Task: estimate the r2SCAN meta-GGA result for w-Al$_{0.67}$Sc$_{0.33}$N with 12.5% Si and 4.17% compensating vacancies on the cation sublattice (stress-free, one quasi-random Al24Sc16Si6N48 cell).
Answer: κ$_⊥$ (static, perpendicular to c, fixed strain) 9.87 and κ$_{33}$ (static, fixed strain) 12.81

Q: What does HSE06 hybrid DFT give for wurtzite ZnO with Si on 2.08% of the cation sites and compensating vacancies on 2.08% of the cation sites (stress-free, one quasi-random Zn46SiO48 cell) (remark: not checked against measurements)?
A: The κ$_⊥$ (static, perpendicular to c, fixed strain) is 8.39 and the κ$_{33}$ (static, fixed strain) is 9.43.

Q: What does DFT (PBEsol) give for wurtzite AlN with La on 16.7% of the cation sites (stress-free, one quasi-random Al40La8N48 cell)?
A: The κ$_⊥$ (static, perpendicular to c, fixed strain) is 11.90 and the κ$_{33}$ (static, fixed strain) is 14.01.

Task: estimate the DFT (PBEsol) result for wurtzite ZnO containing 33.3 at.% magnesium relative to total cations ((0001) film at 0% biaxial strain, one quasi-random Zn32Mg16O48 cell) (remark: not checked against measurements).
Answer: κ$_⊥$ (static, perpendicular to c, fixed strain) 7.99 and κ$_{33}$ (static, fixed strain) 9.02